Au2RbCsCl2F4 (space group Cm) by PBEsol -> volume 25.7 Å³ per atom
TiZrHf2O8 (space group Cmm2), under biaxial strain of +2.4% in the (001) plane by r²SCAN -> energy relative to the unstrained structure 15.61 meV per atom, average in-plane normal stress (+ tensile, − compressive) 8.310 GPa
V4GeSn3 (space group P-43m) by r²SCAN (remark: not the ground state) -> DOS within ~0.2 eV of EF 1.956 states/eV per atom, spin polarization near the Fermi level 24.24 %, maximum spin magnetic moment on a single atom 2.450 μ_B
NiPtLaSi (space group R3m) by PBEsol -> bulk modulus B0 116 GPa
GaAu2CdBa (space group I-4m2) by LDA -> ΔEf -0.52 eV per atom
Sn5Si7 (space group Cm), external pressure of 3 GPa by PET-OMAD-S (machine-learned potential) -> volume 25.6 Å³ per atom
Al4N3P (space group Pm), +1.5% biaxial strain in the (001) plane by PBEsol -> computed minimum direct energy gap 0.512 eV
HgCd3S2Se2 (space group Pmm2) by PBEsol (remark: doubtful: the gap is so narrow that the bands may be inverted) -> average electron effective mass 0.04 m₀
Zr2S (space group P-3m1) by LDA -> volume 19.3 Å³ per atom
Li2SiSSe2 (space group Cmc21) by PET-OMAD-S (machine-learned potential) (remark: without LO-TO splitting) -> ω_max(Γ) 472 1/cm
In4Cu (space group Pm-3m) by SCAN (remark: doubtful) -> DOS within ~0.2 eV of EF 0.372 states/eV per atom
Ga3SbNAs3 (space group Pmm2) by rev-vdW-DF2 -> volume 21.9 Å³ per atom